DFT results

* Nb6SnSb (Pm-3): DFT (PBEsol) phonon-limited resistivity at 300 K 140.6 μΩ cm